Formula & Space group & System & Method & Remark & Result \\
\hline
antipolar Pbca phase of ZrO$_2$ & - & clamped to the polar phase's (011) plane at -2% biaxial strain, in its own lowest orientation & r2SCAN+rVV10 & not checked against measurements & shortest edge of the pseudocubic cell 5.040 Å; middle edge of the pseudocubic cell 5.074 Å; longest edge of the pseudocubic cell 5.165 Å \\
HfZrO4 & Pc & W on Hf's site, polar orthorhombic phase, Hf and Zr in alternate (001) planes, charge -1, spin 3/2, about C1 symmetry, nucleus: Zr with 7 O at 2.05 to 2.29 Å, 3.42 Å from the atom with the most spin & HSE06 & not checked against measurements & quadrupole coupling eQVzz/h of ⁹¹Zr 17.7 MHz; field-gradient asymmetry η 0.77 \\
Ru(0001) with a (2×2) O adlayer at quarter-monolayer coverage in hcp hollows & - & band of the torsion of CH3 bonded to N (4 modes per cell) at the reacting site after the step Ti(NMe2)4 → Ti(NMe2)3* + NMe2*, 1.0 nm² cell & PBEsol & such values missed their lab check in r2SCAN+rVV10; the product may have lower forms & harmonic wavenumber (intensity-weighted mean) 342 cm-1 \\
gaseous Sn(allyl)2 & - & name: bis(allyl)tin & binary-encounter-Bethe (BEB) theory on G0W0 levels//ωB97X-D3(BJ) & not checked against measurements & total electron-impact ionization cross section at 50 eV 20.9 Å²; total electron-impact ionization cross section at 70 eV 21.4 Å²; total electron-impact ionization cross section at 100 eV 20.2 Å²; total electron-impact ionization cross section at 200 eV 15.4 Å²; total electron-impact ionization cross section at 500 eV 8.78 Å²; total electron-impact ionization cross section at 1000 eV 5.26 Å² \\
Fe & Im$\bar{3}$m, #229 & in shear on (112) along [11-1], other stresses relaxed & PBEsol & functionals differ widely for this metal & true shear stress (at 21% shear strain) 13.9 GPa \\
metal-insulator-metal stack (amorphous HfO$_2$, TaN(001) electrodes, O excess of 4.8 atoms/nm²) & - & O on N's site (0.9 Å outside the electrode's outer plane; nearest its centre are O at 0.0 Å, Hf at 2.1 Å and Ta at 2.2 Å) in a stack & PBEsol on r2SCAN geometries & atoms' shifts narrowly missed their lab check; one small model of the interface; the stack has a lower, rebuilt form & initial-state Hf 4f binding-energy shift caused by the defect (one atom 3.7 Å from the defect's centre) -0.04 eV \\
hydrogen interstitial defect in amorphous Ga-Sn-Zn oxide of metal composition Ga:Sn:Zn = 1:2:4 & - & charge -1, as a hydroxyl whose O is bonded to Ga at 1.89 Å, Zn at 2.09 Å, with the next O 1.86 Å from H & r²SCAN & a learned potential made the glass; this method's wavenumbers just missed their lab check & harmonic O-H stretch wavenumber 3516 cm-1; O-H bond length 0.975 Å; Bader charge of H 0.59 e \\
Al vacancy near the interface of a SiO$_2$ layer on the polar faces of Al$_{0.25}$Ga$_{0.75}$N & - & 3.1 Å into the Al0.25Ga0.75N from interface 1, the metal face, (0001), of Al0.25Ga0.75N against SiO2, at a site bonded to 4 N & HSE06 & one site in one model; this method missed its lab check & isotropic N-14 hyperfine coupling of the atom with the most spin (charge state 0) 10.4 MHz \\
S-substituted BP (F-43m, P-site dopant fraction 3.12%, dopant concentration 1.3×10²¹ cm⁻³) & - & periodic array of neutral dopants, at the undoped r2SCAN lattice, no spin-orbit coupling & r²SCAN & not checked against measurements & number of free electrons per dopant 1 \\
the aqueous cleavage of the In-Sb bond of InCl2(H2O)-SbH2 (a cluster model of InSb) by water & - & 3 further explicit waters, in pure water, hydrolysis & ωB97M-V/SMD//B3LYP-D4 & this method missed its lab check; includes the metal's uptake of water; the metal may hold too few waters & Gibbs energy of the product complex relative to the separated reactants (25 °C) 56.8 kJ/mol \\
HfC & Fm$\bar{3}$m, #225 & vacancy-mediated migration of magnesium, on Hf's site, paired with a vacancy of Hf & r²SCAN & not checked against measurements & solute-vacancy binding energy (positive if they attract) 1.59 eV \\
ZrSi2 & Cmcm & V migration by the vacancy mechanism, on Zr's site, paired with a vacancy of Zr, axes c < a < b, rich limits set by the pure elements or spontaneous vacancies, ignoring other compounds & optB86b-vdW on r2SCAN geometries & the same calculation in r2SCAN missed its lab check; an upper bound; diffusion in real samples may be far faster & activation energy of diffusion with equilibrium vacancies (Zr-rich) 7.66 eV; activation energy of diffusion with equilibrium vacancies (Si-rich) 5.65 eV \\